DFT results

Zr2CN [P-3m1], Cl substituting for C (site 2 of 2), 1 in 9
functional: LDA
remark: doubtful: it includes the strain energy of another functional's geometry
substitution energy: -0.31 eV

zinc-blende GaAs [F-43m], germanium substitutional on gallium, 1 in every 16 substituted
functional: GGA-PBEsol
remark: doubtful
substitution energy: 1.31 eV

MoSi2-type Hf2Cu [I4/mmm], Pt substituting for Cu, under -0.8% of biaxial strain in the (001) plane, 1 in 9
functional: SevenNet-0 (machine-learned potential)
substitution energy: -1.71 eV

tetragonal ZrHfO4 [P-4m2], nitrogen substitutional on oxygen (next to 2 Zr), 1 in every 16 substituted
functional: SevenNet-0 (machine-learned potential)
substitution energy: 5.08 eV

trigonal SnSTe [P3m1], bismuth substitutional on tellurium (site 2 of 2), 1 in every 8 substituted
functional: PET-OMat-S (machine-learned potential)
remark: doubtful: it includes the strain energy of another functional's geometry
substitution energy: -0.36 eV

trigonal Al2GaSb3 [P3m1], silicon substitutional on antimony (next to 1 Al and 3 Ga), 1 in every 12 substituted
functional: PET-OMat-S (machine-learned potential)
substitution energy: 0.68 eV

monoclinic AlGa5P3As3 [Pm], tellurium substitutional on arsenic (site 2 of 3), 1 in every 6 substituted
functional: WC
remark: doubtful: it includes the strain energy of another functional's geometry
substitution energy: 0.99 eV

rhombohedral AlScCO [R-3m], nitrogen substitutional on carbon, 1 in every 8 substituted
functional: r²SCAN
substitution energy: -1.92 eV